Computed values

formula	symmetry	case	method	remark	result
N(CH3)3 adsorbed on Pt(111)	-	1.29 nm² cell	rev-vdW-DF2	-	work function at an adsorbate density of 0.8 nm⁻² 4.79 eV; mean net charge per adsorbate from Bader analysis, coverage 0.8 per nm² 0.27 e; work function at an adsorbate density of 1.6 nm⁻² 4.03 eV; mean net charge per adsorbate from Bader analysis, coverage 1.6 per nm² 0.22 e; work function at an adsorbate density of 2.3 nm⁻² 3.53 eV; mean net charge per adsorbate from Bader analysis, coverage 2.3 per nm² 0.18 e
RuCl2(CO)3 + Si2H6 → Ru(SiH3)Cl(CO)3 + SiH3Cl (silylation, gas phase)	-	-	ωB97X-D3(BJ)	-	molar reaction entropy ΔrS at T = 298 K and p = 1 bar 1.0 J/(mol K); ΣZPE(products) − ΣZPE(reactants) 3.4 kJ mol⁻¹
surface step Si3H8* + Cl* ⟶ SiH3SiH2SiH2* + HCl* on Mo3Si(110) terminated by Si	-	-	harmonic transition-state theory on RPBE//rev-vdW-DF2	an adsorbate has partly split	log10 of the reverse rate constant in s⁻¹ at 300 °C, per site at unit coverages 7.5
the gas-phase dissociative electron attachment e⁻ + SiFI → SiI⁻ + F	-	-	ωB97M-V//ωB97X-D3(BJ)	not checked against measurements	thermodynamic threshold energy at 0 K 4.80 eV
borosilicate glass (BSG) with 4 B atoms per 15 Si atoms (Si30B8O72 cell)	-	reaction B-O + HF → B-F + H-O of one molecule with one B-O bond, at one 1.36 Å bond picked as typical, with the attacked B bonded to 3 O, and the leaving O to 1 B and 1 Si at an angle of 125° to the bond, with the molecule beside it, before it reacts	r²SCAN+rVV10	the glass is a bond-switching model	leaving-group distance d(B–O_lg) at the attacked B 1.35 Å; distance between the attacked B and the F of the molecule 5.56 Å; separation of the migrating hydrogen from the molecule-derived fluorine 0.95 Å; d(O_leaving–H_transferred) 5.03 Å
Si(100)-(2×1) with one F on each dimer atom and adsorbed AsH3	-	coverage 0.85 per nm², intact	ωB97M-V//r²SCAN+rVV10	not checked against measurements	adsorption energy E_ads (negative = exothermic) -0.32 eV
gaseous MnI(CO)2	-	name: dicarbonyliodomanganese	B2GP-PLYP-D3(BJ)//ωB97X-D3(BJ)	not checked against measurements; spin-contaminated; probably a little low, as the bonds to iodine come out too short	EA_vert 0.98 eV; first VDE of the corresponding monoanion 2.14 eV
reaction Mo((CH3)3CNH)((CH3)3CN)(NH2)* → Mo((CH3)3CN)2(NH2)* + H* on Mo/N-terminated β-Mo2N(001)	-	-	harmonic transition-state theory on RPBE//rev-vdW-DF2	the program warned about an electronic state; the barrier may be too low, as DFT didn't follow the whole path	log10 kf(200 °C) in s⁻¹ 8.1; log10 kf(300 °C) in s⁻¹ 9.2; log10 kf(400 °C) in s⁻¹ 9.9; log10 of the reverse rate constant in s⁻¹ at 300 °C, per site at unit coverages 4.7
Al(CH3CH(CH2)CH3)3 on the Al/Sc-terminated Al3Sc(111) surface	-	-	r²SCAN+rVV10//rev-vdW-DF2	the same calculation in rev-vdW-DF2 missed its lab check	E_ads (negative if bound) -1.59 eV; formation energy referenced to solid Al and gas-phase CH4 and H2 7.18 eV
InGaZnO4	P2/m	vacancy of Zn, with its cations ordered, net spin 1 μB at charge -1 and 0 μB at charge -2	r2SCAN	one charge is never the lowest (negative U); such energies were too low in their lab check	vertical emission energy for radiative capture of an electron by the defect in charge state -1 0.88 eV; Franck-Condon photoionization energy for hole release from charge -1 0.91 eV
the reaction SiF2N(CH3)2* → N(CH3)2* + SiF2* on Co/Si-terminated CoSi(100)	-	-	harmonic transition-state theory on optB88-vdW//rev-vdW-DF2	the same calculation in rev-vdW-DF2 missed its lab check on barriers	log10 kf(200 °C) in s⁻¹ 4.5; log10 kf(300 °C) in s⁻¹ 6.1; log10 kf(400 °C) in s⁻¹ 7.2; log10 of the reverse rate constant in s⁻¹ at 300 °C, per site at unit coverages 10.3
VAl3	I4/mmm	(102) slab, axes: 3.8 × 3.8 × 8.3 Å	RPBE//rev-vdW-DF2	not checked against measurements	surface energy 1.82 J m⁻²
CO2 adsorbed on fluorinated monoclinic HfO2(-111), with 18.3 F per nm²	-	coverage 0.76 per nm², intact	ωB97M-V//r²SCAN+rVV10	not checked against measurements; the surface is metastable, as it has a lower form	adsorption energy E_ads (negative = exothermic) -0.39 eV
gas-phase reaction MoOCl4 + SiF(OH)(OSiH3)2 → Mo(OSiF(OSiH3)2)(OH)Cl4	-	second reactant: a molecular model of a silanol beside a fluoride; surface modeled: silica	ωB97X-D3(BJ)	-	charge on the molybdenum centre in the product by Hirshfeld partitioning 0.86 e
an N dangling bond (backed by three Ga) near the interface of SiO2 on GaN(1-100)	-	0.8 Å into the GaN from interface 1, total charge 0, reaction: N• + H2 → N-H + H	HISS	one path at one site in one model; not checked against measurements	energy of the initial state with respect to the neutral dangling bond plus free H2 0.22 eV; saddle-point energy relative to the neutral dangling bond and H2 at infinite separation 0.39 eV; reaction energy from isolated reactants to isolated products -0.47 eV
dissociation of adsorbed SiH2CH3 into adsorbed CH3 and SiH2 on the Si-terminated CoSi2(111) surface	-	-	RPBE//rev-vdW-DF2	-	ETS − EIS, with the adsorbed reactant as initial state 0.77 eV
a-In–Ga–Zn–O with cation ratio In:Ga:Zn = 1:4:1	-	Ga atom (bonded to 4 O; 3.26 Å from the defect) at interstitial H (charge -1; as a hydroxyl; nearest metals Ga at 2.4 Å, Zn at 2.5 Å, Zn at 2.5 Å, Ga at 2.8 Å and In at 3.0 Å)	HSE06 on r²SCAN geometries	such values missed their lab check; a learned potential made the glass; it may ionize in a larger cell; metals trap two of the electrons, and in HSE06 such forms are almost never as stable as charge +1	C_Q (e²qQ/h) of ⁷¹Ga 24.9 MHz
gaseous ZrCl3(OEt)	-	name: trichloro(ethoxo)zirconium	ωB97M-V//ωB97X-D3(BJ)	-	weight of Zr-centered 4d orbitals in the relaxed anion's excess-electron orbital 69 %; weight of Zr-centered 5s orbitals in the relaxed anion's excess-electron orbital 14 %; weight of Cl-centered 3p orbitals in the relaxed anion's excess-electron orbital 9 %; contribution from outside the free atoms' occupied shells to the extra electron's orbital in the optimised anion 6 %; √⟨r²⟩ of the excess-electron orbital at the anion's equilibrium structure 1.7 Å
trigonal Te	P3121	H on Te's site	DD-RSH-CAM	a charge may not be stable; a further charge may be stable; this method missed its lab check	max. stable charge state q 1 e; lower end of the stable charge-state range -1 e
clean (100)-oriented TiN surface	-	surface Ti atom (bonded to 5 N, and to N of the adsorbate; 0.1 Å below the adsorbate-free surface's top heavy atom) beside intact adsorbed NEt3, coverage 0.86 per nm²	RPBE ΔSCF on r²SCAN+rVV10 geometries	its lab check passed, but had no case like this; its calibration, in a metal, may not carry over	BE(Ti 2p3/2) relative to the Fermi edge with single-line experimental calibration 454.90 eV
cobalt–tellurium neutral-atom pair in isolation	-	lowest electronic state found, positive if the Te end is positive	scalar-relativistic r²SCAN	-	dipole moment at R = 2.2 Å -3.55 D
the gas-phase dissociative electron attachment e⁻ + IrH(PF3)3 → Ir(PF3)3⁻ + H	-	-	r²SCAN-D4//ωB97X-D3(BJ)	not checked against measurements	thermodynamic threshold energy at 0 K 0.17 eV
gaseous Hf(OMe)3(OSiMe3)	-	-	PBE0-D3(BJ)	-	r_min(Hf–O), centre to ligand 1.913 Å; longest Hf–O distance from central atom to ligand 1.937 Å; IAO partial charge of the central Hf atom 1.59 e; net Bader charge on the Hf center 2.69 e
gas-phase dissociative electron attachment e⁻ + MoO2(OiPr) → MoO2⁻ + OiPr	-	-	r²SCAN-D4//ωB97X-D3(BJ)	not checked against measurements	thermodynamic threshold energy at 0 K 2.52 eV
tetragonal BaTiO3	P4mm	interstitial F	HSE06	the perfect host is probably unstable at 0 K; a lower state may be missing; a further charge may be stable; this method missed its lab check	lower end of the stable charge-state range -1 e
HfCp2Me2 adsorbed on amorphous SiO2 with 4.1 Si-CH3 per nm²	-	coverage 0.69 per nm², intact	r²SCAN+rVV10	one small patch, and a learned potential made the glass	net Bader charge of the adsorbate 0.00 e; adsorption-induced vacuum level shift 0.37 eV
gas-phase reaction Si(NMe2)3(NiPr2) → Si(NHiPr)(NMe2)3 + propene	-	-	ωB97M(2)//PBE0-D3(BJ)	not checked against measurements	ΔH_298K for the reaction 50.5 kJ mol⁻¹
4H-SiC	P63mc	interstitial H, net spin 0 μB at charge +1 and 1 μB at charge 0	HSE06	one charge is never the lowest (negative U); one vibration describes it poorly; from an extrapolated curve; such values missed their lab check	Huang–Rhys factor for lattice relaxation after the charge-state change +1 → 0, evaluated in charge state 0 18
monoclinic P21/c Hf0.5Zr0.5O2 with 3.12% cation-site Mg doping and 1.56% of O sites vacant for charge compensation	-	clamped to the polar phase's (001) plane at +1% biaxial strain, in its own lowest orientation, one quasi-random Zr16Hf15MgO63 cell	HSE06 on r²SCAN+rVV10 geometries	not checked against measurements	calculated band-gap energy (counting any defect levels) 5.42 eV
gas-phase dissociative electron attachment e⁻ + Mg(OMe)2 → Mg(OMe) + OCH3⁻	-	-	PBE0-D3(BJ)//ωB97X-D3(BJ)	not checked against measurements	thermodynamic threshold energy at 0 K 2.37 eV
gaseous dioxane	-	name: 1,4-dioxane	ωB97M-V//ωB97X-D3(BJ)	-	vertical ionization energy 9.32 eV; first adiabatic ionization energy 8.91 eV
hydroxylated monoclinic ZrO2(-111), with 4.5 bridging OH per nm²	-	reaction Mo(CO)6 → Mo(CO)5* + CO, 1.33 nm² cell	HSE06-D3(BJ)//r²SCAN+rVV10	not checked against measurements	energy change of reaction from isolated reactants to adsorbed products -0.48 eV; net reaction energy with reactants and products at infinite separation -0.28 eV; ΔE_des (gaseous product) 0.20 eV